Simulation summary

monoclinic Nb4SnAuC2 in C2/m, no. 12 / PET-OMat-S (machine-learned potential) (remark: doubtful: the cell and its end members may not have kept one structure) / mixing energy relative to Nb2AuC and Nb2SnC in the P63/mmc structure -34.95 meV atom⁻¹